DFT results

## fluorinated monoclinic ZrO₂(001), with 7.5 bridging F per nm², after adsorbing 7.5 HF per nm², 1.07 nm² cell
r²SCAN+rVV10 results
remark: a rebuilt layer, which a real surface needn't reach; from a provisional projection
mean ICOHP of the intact back bonds to F, O before the modification (surface Zr bonded to 1 F of the added atoms): -4.00 eV
mean ICOHP of the intact back bonds to F, O after the modification (surface Zr bonded to 1 F of the added atoms): -3.67 eV

## MoN [Pnma], H trapped at a vacancy of Mo, H next to 1 N, including the vacancy's formation, H taken from H2 gas, removed Mo referred to the pure element
PBEsol on rescaled r²SCAN geometries results
remark: not checked against measurements; the defect's cell may have distorted, which slightly raises its energy
solution energy (without zero-point energy): 1.77 eV
solution energy (with zero-point energy from r2SCAN): 1.94 eV

## TaF₅ adsorbed on the (110) facet of Al₃Ta with Al as the terminating layer
RPBE//rev-vdW-DF2 results
remark: the same calculation in rev-vdW-DF2 missed its lab check
adsorption energy (negative if bound): -0.88 eV
formation energy (against Ta(s), HF(g) and H2(g)): -6.14 eV

## parallel bilayer InSe with AbbA BccB stacking, at -1% biaxial strain, sites lettered from the bottom, anions in capitals
rev-vdW-DF2 results
remark: not checked against measurements
valence band maximum relative to the vacuum above: -5.898 eV
conduction band minimum relative to the vacuum above: -4.789 eV

## gas-phase dissociative electron attachment e⁻ + AsH2(OiPr) → AsH(OiPr)⁻ + H
PBE0-D3(BJ)//ωB97X-D3(BJ) results
remark: not checked against measurements
thermochemical threshold energy at 0 K: 1.85 eV

## *SiF₃CH₃ → *CH₃ + *SiF₃ on the Si-terminated (101̄2) facet of NbSi₂
RPBE//rev-vdW-DF2 results
remark: not checked against measurements
reaction energy (each species adsorbed separately): 0.05 eV

## zinc-blende GaAs [F-43m], B on Ga's site next to a vacancy of Ga, charge -3
DFT-r2SCAN results
Bader charge of Ga (mean over 2 atoms 4.4 Å from the defect's centre): 0.62 e
Bader charge of Ga (mean over 6 atoms 5.2 Å from the defect's centre): 0.63 e

## CoAl [Pm3̄m, No. 221], interstitial carbon diffusion, under 1 bar each of CH4 and H2, as if the solution stayed dilute and no compound formed
r²SCAN + harmonic transition-state theory results
remark: not checked against measurements; run without spin, though r2SCAN would give the crystal moments
log10 of the permeability in atoms/(m s) (100 °C): -45.4
log10 of the permeability in atoms/(m s) (400 °C): -12.8
log10 of the permeability in atoms/(m s) (800 °C): 2.6